DFT results

- Hf3CN2 in P-3m1: MS2 density of states within about 0.4 eV of the Fermi level 0.241 states/eV per atom